[transition-state theory on optB88-vdW//r2SCAN+rVV10] O-precovered Mo(110) (θ = 0.5 ML, threefold hollows, 2×1 structure), MoCl5 adsorbed on a full inhibitor layer of butanethiol (bound by BuSH → C4H9S* + ½ H2; 5.0 per nm²), less one molecule per cell,, 1.82 nm² cell (remark: not checked against measurements; each molecule is taken to wait as the bound ion; the adsorbed precursor is ionized, so this holds only at about one per cell; the reference layer relaxed to a lower form; with estimated vibrations): activation energy for molecular desorption from the Arrhenius equation at 400 °C = 1.39 eV, 250 °C rate constant for desorption as the intact molecule, as log10(k/s⁻¹) = 3.4, 400 °C rate constant for desorption as the intact molecule, as log10(k/s⁻¹) = 6.4, 550 °C rate constant for desorption as the intact molecule, as log10(k/s⁻¹) = 8.3
[transition-state theory on rev-vdW-DF2//r2SCAN+rVV10] bare C54-TiSi₂(001) slab, tetrakis(dimethylamido)hafnium adsorbed on a full inhibitor layer of (dimethylamino)trimethylsilane (bound by SiMe3(NMe2) → SiC3H9* + C2H6N*; 1.3 per nm²), less one molecule per cell,, 1.57 nm² cell (remark: not checked against measurements; the slab has a lower form; with estimated vibrations): activation energy for molecular desorption from the Arrhenius equation at 250 °C = 2.87 eV, 150 °C rate constant for desorption as the intact molecule, as log10(k/s⁻¹) = -10.1, 250 °C rate constant for desorption as the intact molecule, as log10(k/s⁻¹) = -3.6, 350 °C rate constant for desorption as the intact molecule, as log10(k/s⁻¹) = 0.8
[transition-state theory on r2SCAN+rVV10] clean Ru(0001) surface, H2O adsorbed on a full inhibitor layer of 1,3-dimethylimidazol-2-ylidene (bound by IMe → C5H7N2* + ½ H2; 3.8 per nm²), 1.57 nm² cell (remark: this method missed its lab check on layers' densities and losses; may be too slow, as its settled product isn't used): activation energy for molecular desorption from the Arrhenius equation at 250 °C = 0.42 eV, log10 of the pre-exponential factor for molecular desorption in s⁻¹ at 250 °C = 15.2, 150 °C rate constant for desorption as the intact molecule, as log10(k/s⁻¹) = 10.1, 250 °C rate constant for desorption as the intact molecule, as log10(k/s⁻¹) = 11.1, 350 °C rate constant for desorption as the intact molecule, as log10(k/s⁻¹) = 11.7, 450 °C rate constant for desorption as the intact molecule, as log10(k/s⁻¹) = 12.2
[transition-state theory on r2SCAN+rVV10] clean W(110) surface, tricarbonyl(cycloheptatriene)molybdenum adsorbed on a full inhibitor layer of ethanol (bound by EtOH → C2H5O* + ½ H2; 6.7 per nm²), 1.48 nm² cell (remark: not checked against measurements; with estimated vibrations): activation energy for molecular desorption from the Arrhenius equation at 250 °C = 0.51 eV, log10 of the pre-exponential factor for molecular desorption in s⁻¹ at 250 °C = 17.9, 150 °C rate constant for desorption as the intact molecule, as log10(k/s⁻¹) = 11.8, 250 °C rate constant for desorption as the intact molecule, as log10(k/s⁻¹) = 13.0
[transition-state theory on HSE06-D3(BJ)//r2SCAN+rVV10] H–Si(110) (every top-layer Si singly H-terminated), MoOCl4 adsorbed, 1.25 nm² cell (remark: not checked against measurements; an electron probably moves on adsorption; its electronic state is in doubt): activation energy for molecular desorption from the Arrhenius equation at 250 °C = 0.61 eV, 150 °C rate constant for desorption as the intact molecule, as log10(k/s⁻¹) = 9.1, 250 °C rate constant for desorption as the intact molecule, as log10(k/s⁻¹) = 10.5, 350 °C rate constant for desorption as the intact molecule, as log10(k/s⁻¹) = 11.5, 450 °C rate constant for desorption as the intact molecule, as log10(k/s⁻¹) = 12.1
[transition-state theory on HSE06-D3(BJ)//r2SCAN+rVV10] amorphous Ta₂O₅ with 4.7 OH per nm² after RuCp2 chemisorption by O-H* + RuCp2 → O-Ru(C₅H₅)* + CpH, H2 adsorbed, 1.27 nm² cell (remark: not checked against measurements; a bond of the adsorbed molecule is much longer than in the gas; one patch of a glass that a learned potential made; the reference surface relaxed to a lower form; the slab has a lower form): activation energy for molecular desorption from the Arrhenius equation at 250 °C = 0.43 eV, 150 °C rate constant for desorption as the intact molecule, as log10(k/s⁻¹) = 10.4, 250 °C rate constant for desorption as the intact molecule, as log10(k/s⁻¹) = 11.3, 350 °C rate constant for desorption as the intact molecule, as log10(k/s⁻¹) = 12.0, 450 °C rate constant for desorption as the intact molecule, as log10(k/s⁻¹) = 12.5
[transition-state theory on optB88-vdW//r2SCAN+rVV10] clean Cu(111) surface, (1-ethyl-1,4-cyclohexadiene)(ethylbenzene)ruthenium adsorbed on a full inhibitor layer of acetylacetone (enol) (bound by Hacac → C5H7O2* + ½ H2; 2.7 per nm²), less one molecule per cell,, 1.48 nm² cell (remark: not checked against measurements; the inhibitors move aside, over an unknown barrier; with estimated vibrations): activation energy for molecular desorption from the Arrhenius equation at 250 °C = 1.26 eV, 150 °C rate constant for desorption as the intact molecule, as log10(k/s⁻¹) = 4.0, 250 °C rate constant for desorption as the intact molecule, as log10(k/s⁻¹) = 6.9, 350 °C rate constant for desorption as the intact molecule, as log10(k/s⁻¹) = 8.9
[transition-state theory on r2SCAN+rVV10] amorphous Si3N4 with 4.3 NH2 and 4.3 NH per nm², carrying the product of N-H* + Ru(acac)2(CO)2 → N-Ru(acac)(CO)2* + Hacac, H2 adsorbed, 2.33 nm² cell (remark: not checked against measurements; one patch of a glass that a learned potential made; the precursor's own reaction is doubtful; the slab has a lower form): activation energy for molecular desorption from the Arrhenius equation at 250 °C = 0.36 eV, log10 of the pre-exponential factor for molecular desorption in s⁻¹ at 250 °C = 15.3, 150 °C rate constant for desorption as the intact molecule, as log10(k/s⁻¹) = 11.1, 250 °C rate constant for desorption as the intact molecule, as log10(k/s⁻¹) = 11.9, 350 °C rate constant for desorption as the intact molecule, as log10(k/s⁻¹) = 12.4, 450 °C rate constant for desorption as the intact molecule, as log10(k/s⁻¹) = 12.8